Computed values

| Crystal | Space group | System | experiment | Functional | Remark | Result |
|---|---|---|---|---|---|---|
| LiCo2S2O2 | Cm | - | - | PBEsol | - | lattice constant a 10.29 Å; lattice constant b 6.061 Å; lattice constant c 6.342 Å; density 4.490 g/cm³; mean distance to the nearest neighbour 1.966 Å; β of the conventional cell 124.3 ° |
| Pd2In3Al | Cmmm | - | - | PET-OMat-S (machine-learned potential) | - | bulk modulus 74 GPa |
| trigonal HfZrSn3S5Se5 | P3m1, No. 156 | - | - | PBE+D3(BJ) | - | hole mass (harmonic mean over directions) 0.337 m_e |
| trigonal TiSi3O8 | P3m1, No. 156 | - | - | SevenNet-l3i5 (machine-learned potential) | - | volume 19.0 Å³ per atom |
| tetragonal Ba2NbSnO6 | P4/mmm, No. 123 | -2.25% equibiaxial strain in (001), other strain components zero | - | PBEsol | doubtful | shortest distance from O to its first shell of neighbours 2.022 Å; longest distance from O to its first shell of neighbours 2.137 Å |
| Cd3BN3 | P4/mmm | +2% uniaxial strain along [100], other dimensions held | - | r2SCAN | - | calculated band gap 0.00 eV |
| Li4BiCr3O8 | R-3m | - | - | PBE+U | - | energy of formation -2.12 eV per atom |
| cubic Mg4SnN4 | P-43m, No. 215 | - | - | PBE | without LO-TO splitting | top optical phonon 592 cm⁻¹ |
| rhombohedral Hf5C2N3 | R-3m, No. 166 | - | - | PET-MAD-S 1.6 (machine-learned potential) | - | shear modulus (Hill average) 154.4 GPa; Young's modulus (Hill average) 375.1 GPa; elastic constant C11 418.9 GPa; elastic constant C12 108.2 GPa; elastic constant C13 134.3 GPa; elastic constant C33 382.2 GPa |
| trigonal Ta2TiC3 | P-3m1, No. 164 | uniaxial [0001] strain of -2.4% | - | rev-vdW-DF2 | - | density of states within about 0.2 eV of the Fermi level 0.315 states/eV per atom |
| Al4Se3S | P3m1 | - | - | PBEsol+D3 | - | calculated smallest direct gap 2.024 eV |
| Hf2ZrC2N | P3m1 | -1.2% biaxial strain in the (0001) plane | - | PBE | - | volume 12.2 Å³ per atom |
| orthorhombic MgCuP | Pnma, No. 62 | under biaxial strain of +1% in the (100) plane | - | r²SCAN+rVV10 | - | calculated smallest direct gap 1.191 eV |
| rock-salt PbSe | Fm-3m | - | longitudinal speed of sound = 3220 m/s (NaCl type), transverse speed of sound = 1.75 km/s (300 K, ultrasonic pulse-echo), Debye temperature = 138 K (cubic, single crystal) | SevenNet-l3i5 (machine-learned potential) | - | longitudinal speed of sound in a polycrystal 3.069 km/s; transverse speed of sound in a polycrystal 1.647 km/s; elastic Debye temperature 176.0 K |
| trigonal CdSnN2 | P3m1, No. 156 | at p = 3 GPa | - | PBE+D3(BJ) | - | density of states within about 0.2 eV of the Fermi level 0.164 states/eV per atom; mean Fermi velocity 1.812 10⁵ m/s |
| orthorhombic TaNbRu5Co | Pmm2, No. 25 | - | - | AM05 | - | energy of formation -0.16 eV per atom |